Calculated properties

Q: What does scalar-relativistic CCSD(T) give for a free pair of neutral nitrogen atoms (lowest electronic state found, classical scattering by the repulsive part of the potential, by centre-of-mass energy) (remark: not checked against measurements)?
A: The momentum-transfer cross section at 100 eV is 1.11 Å² and the momentum-transfer cross section at 300 eV is 0.631 Å².